First-principles data

Crystal	Space group	System	Method	Remark	Result	experimental value
rhombohedral Cd4SSeTe2	R3m	neutral missing Se atom (VSe), 32-atom cell, chemical potentials of the pure elements	GGA-PBEsol	-	formation energy E_f 2.73 eV	-
orthorhombic ordered Mo0.5W0.5Si2	Cmmm	-	PET-OMAD-S (machine-learned potential)	-	speed of sound (shear waves, polycrystal) 4.492 km/s; elastic-constant Debye temperature T_D 622.1 K	-
monoclinic ordered GaP0.4As0.6	Cm	-	MACE-MPA-0 (machine-learned potential)	-	lowest Γ-point phonon frequency excluding acoustic modes (imaginary reported as negative) 73.51 cm⁻¹	-
C15 ZrNi2	-	neutral missing Zr atom (VZr), 24-atom supercell, Ni-rich conditions	GGA-PBE	-	formation energy E_f -0.75 eV	-
InGaO3 (indium gallium oxide)	-	thin film exposing the (100) face, thickness: approx. 13 Å, indexing: ordered cell, substitution: Gd for outermost In	r²SCAN	-	ionization potential (IP) 6.24 eV	-
hexagonal zirconium(III) nitride	P6_3/mmc	(10-10) slab, 8.2 Å thick film	GGA-PBE	doubtful: it includes the strain energy of another functional's geometry	E_surf 1.51 J/m2	-
tetragonal Ru-Pt compound RuPt	P4/mmm	Pd substitutional on Pt (PdPt), 25% Pd doping, -1.6% biaxial strain in the (001) plane	r²SCAN	-	near-Fermi-level density of states (DOS, window half-width ≈ 0.4 eV) 1.317 states/eV per atom	-
4H-metallic silver	-	-	GGA-PBE	-	near-Fermi-level density of states (DOS, window half-width ≈ 0.4 eV) 0.262 states/eV per atom	-
Ga6P3As2Sb	P3m1	-	SevenNet-0 (machine-learned potential)	-	enthalpy of formation -0.32 eV per atom	-
orthorhombic Co-Pt-Al compound Co2PtAl	Pmmm	-	EAM (force field)	-	B_0 169 GPa	-
NaI	Fm-3m	(110) surface, 6.8 Å film	GGA-PBEsol	-	avg. NN distance r_NN 3.143 Å; slab thickness d between the centres of the outermost atoms 4.572 Å; smallest interatomic separation 3.087 Å	-
monoclinic Al4B2O	Cm	-	GGA-PBEsol	-	near-Fermi-level density of states (DOS, window half-width ≈ 0.4 eV) 0.122 states/eV per atom; ΔE_mix vs. R-3m B6O and R-3m Al6O 219.2 meV/atom	-
wurtzite gallium mononitride	-	neutral Ga-on-N antisite defect (GaN), 36-atom supercell at +0.75% (0001) epitaxial strain	GGA-PBE	-	net magnetic moment of the simulation cell (spin only) 1.929 μB	-
ZrGeSi4N8	Pm	-	PET-OMAD-S (machine-learned potential)	-	enthalpy of formation -0.98 eV per atom	-
monoclinic Hf4Zr6AlVN12	C2	-	AM05	-	net magnetic moment μ 0.05 μ_B/atom	-
Ru2NiAl3	Cmmm	-	GGA-PBEsol	doubtful	near-Fermi-level density of states (DOS, window half-width ≈ 0.2 eV) 0.256 states/eV per atom	-
tetragonal PbSiGe2	P-4m2	Ga substitutional on Si (GaSi), with 12.5% gallium	GGA-PBEsol	-	a 4.157 Å; lattice constant c 6.017 Å; average nearest-neighbor distance at the 4-coordinate dopant site 2.495 Å; relative change in volume per atom 0.442 %	-
β-cobalt metal	-	(111) slab, 16.1 Å thick film	PET-OMat-S (machine-learned potential)	-	E_surf 2.06 J/m2	Co (Fm-3m): mean surface energy = 2.282 J/m² (high temperature, near melting point)
ZrSiO4	I-4m2	(100) surface, 3.7 Å film	RPBE	-	ionization potential (IP) 7.18 eV	-
monoclinic Sc6TaNbO14 (scandium tantalum niobium oxide)	C2	-	r²SCAN	-	directionally averaged hole effective mass (harmonic mean) 1.904 m₀	-
ZrPtGe2	Pmn21	(010) surface, 12.5 Å film	GGA-PBE	-	near-Fermi-level density of states (DOS, window half-width ≈ 0.2 eV) 0.524 states/eV per atom	-
trigonal HfZr3CN3	P3m1	F substitutional on C (FC), 1/4 substitution	optB88-vdW	doubtful: it includes the strain energy of another functional's geometry	substitution energy E_sub -2.74 eV	-
CuPt-ordered GaP0.5As0.5	R3m	(11-20) slab, 7.8 Å thick film	GGA-PBEsol	-	avg. NN distance r_NN 2.359 Å; slab thickness d between the centres of the outermost atoms 6.581 Å; smallest interatomic separation 2.324 Å	-
PtTe2	-	P substituting for Te in a sheet, 12.5% P	rSCAN	-	net magnetic moment of the simulation cell (spin only) 0.958 μB; largest local magnetic moment (spin contribution) 0.147 μB	-